Computed values

amorphous-phase InGaZnO4, O atom (bonded to 2 In and 1 Ga; 2.86 Å from the defect) at an O vacancy holding one H (charge -1; as H on metal; the missing O was bonded to 2 Ga and 1 Zn; nearest metals In at 2.0 Å, In at 2.1 Å, In at 2.4 Å, Ga at 2.8 Å and Ga at 3.5 Å) / r²SCAN (remark: such values missed their lab check; a learned potential made the glass; it may ionize in a larger cell; metals trap two of the electrons, and in HSE06 such forms are almost never as stable as charge +1) / ¹⁷O quadrupole coupling constant (C_Q) -4.67 MHz / quadrupolar asymmetry parameter ηQ 0.64
aqueous acid attack by H3O⁺ on cluster-modeled SiO2 (Si(OH)2F-OSiH3) with hydrolytic Si-O bond rupture, 1 further explicit water, etchant at 1 mol/L, associative path / DLPNO-CCSD(T)/CBS//B3LYP-D4 plus ωB97M-V/SMD solvation (remark: this method missed its lab check; a structure keeps a stray imaginary mode; with so few waters the separated reactants lie too high, so the etchant seems too reactive) / ΔG(TS2, Si–O cleavage + H transfer) vs. separated reactants at 25 °C 86.0 kJ mol⁻¹
2H-WS2 (P63/mmc) with Cl on 2.08% of the S sites (7.7×10²⁰ cm⁻³), bulk layered crystal, periodic array of neutral dopants, at the undoped r2SCAN+rVV10 lattice, no spin-orbit coupling / r2SCAN on r2SCAN+rVV10 geometries (remark: not checked against measurements) / impurity scattering potential for electrons (rms matrix element times cell volume) at q = 0.66 Å⁻¹ and 0.00 eV from the conduction band edge 45 eV Å³
Al2O3 on (001) germanium, model's 4 O atoms bonded to four Al in the amorphous Al2O3 in a stack / PBEsol on HSE06 geometries (remark: atoms' shifts narrowly missed their lab check; one small model of the interface) / average initial-state O 1s core-level shift relative to the mean binding energy inside the amorphous Al2O3 0.37 eV / initial-state O 1s XPS shift (minimum, referenced to the average peak position inside the amorphous Al2O3 film) -0.06 eV / highest initial-state O 1s CLS from the average line in the interior of the amorphous Al2O3 0.81 eV
In-Zn-O in the amorphous phase (In:Zn at. ratio 1:1), In atom (neighbours O at 2.08, 2.12, 2.23 and 2.41 Å; nearest metal Zn at 2.94 Å; 1.69 Å from the defect) with the most spin in its sphere at an O vacancy (charge +1; the missing O was bonded to 1 In and 3 Zn; nearest metals In at 1.7 Å, Zn at 2.2 Å, Zn at 2.4 Å, Zn at 2.9 Å and Zn at 3.3 Å) / HSE06 on r2SCAN geometries (remark: a learned potential made the glass; it may ionize in a larger cell; this form is never the stable one in HSE06) / local s spin magnetization inside the PAW sphere 0.138 electrons / p contribution to the atom's net spin in its projector augmented-wave (PAW) sphere 0.074 electrons / on-site d spin population (PAW sphere) 0.004 electrons
the reaction 3 MoCl4(g) + SiHCl3(g) + 7 H2(g) → Mo3Si(s) + 15 HCl(g) / optB88-vdW//rev-vdW-DF2 (remark: this method missed its lab check, putting depositions too far uphill) / E_elec(products) − E_elec(reactants) 3.70 eV / thermodynamic driving force as ΔG of reaction at 200 °C, each gas at 1 bar 1.34 eV / thermodynamic driving force as ΔG of reaction at 300 °C, each gas at 1 bar 0.84 eV / thermodynamic driving force as ΔG of reaction at 400 °C, each gas at 1 bar 0.34 eV
α-quartz SiO2, O_i, net spin moment: 1 μB for charge -1, 0 μB for charge -2, metastable defect configuration for charge -2 / HSE06 + one-dimensional multiphonon theory (remark: from an extrapolated curve; other routes probably dominate; such values missed their lab check badly, and real capture can be far faster) / hole trapping cross-section at room temperature, direct multiphonon mechanism, trap charge -2 before capture 2e-24 cm² / hole trapping cross-section at 450 K, direct multiphonon mechanism, trap charge -2 before capture 1.5e-23 cm² / hole trapping coefficient at room temperature via direct multiphonon emission, trap charge state -2 prior to capture 1.1e-17 cm³/s / Ea of the hole-capture cross-section σp(T) around 300 K (initial charge state q = -2) 0.10 eV
amorphous-phase Ga2O3, O atom (bonded to 3 Ga; 2.66 Å from the defect) at an O vacancy (charge 0; the missing O was bonded to 3 Ga; nearest metals Ga at 1.5 Å, Ga at 1.7 Å, Ga at 2.0 Å, Ga at 2.8 Å and Ga at 3.1 Å) / HSE06 on r2SCAN geometries (remark: such values missed their lab check; a learned potential made the glass) / ¹⁷O quadrupole coupling constant (C_Q) 5.74 MHz
gaseous Rh(CO)(CNMe), name: carbonyl(methyl isocyanide)rhodium / ωB97M-V//ωB97X-D3(BJ) (remark: not checked against measurements; a ground state's spin is unsure) / adiabatic ionization energy 6.85 eV
orthorhombic Ga8Ag3Y3 (space group Immm, No. 71), cell setting with a < b < c / r²SCAN / lattice parameter a 4.280 angstrom / lattice parameter b 9.507 angstrom / lattice parameter c 12.927 angstrom
the gas-phase dissociative ionization e⁻ + ZnCl2(NCMe) → ZnCl2⁺ + MeCN + 2 e⁻, NCMe: acetonitrile / PBE0-D3(BJ)//ωB97X-D3(BJ) (remark: not checked against measurements) / thermochemical reaction threshold ΔE(0 K) 12.06 eV
[Sb(C4H3O6)(OH)]⁻ in aqueous solution, distorted trigonal pyramidal, singlet, ligand bound by 1 alcohol O and 1 carboxyl O, protonated at alcohol O; ligand, in any protonation state: L-tartrate / B3LYP-D4/C-PCM with no outer waters / bond length from Sb to the ligand's alcohol O 2.019 Å / antimony–carboxyl oxygen bond length 2.101 angstrom / Sb–O(hydroxide) bond distance 1.984 angstrom